{"compound": "ZnPtO3(0001)", "space_group": "R-3", "method": "r2SCAN", "surface energy γ [J m⁻²]": 0.49}
{"compound": "TiPd5In4(010)", "space_group": "Cmmm", "method": "r2SCAN", "surface energy γ [J m⁻²]": 0.83}
{"compound": "Zr5Al13Ge2(001)", "space_group": "I-4", "method": "r2SCAN", "surface energy γ [J m⁻²]": 1.51}
{"compound": "Li2AuSc2O4Cl(0001)", "space_group": "R-3m", "method": "r2SCAN", "surface energy γ [J m⁻²]": 0.57}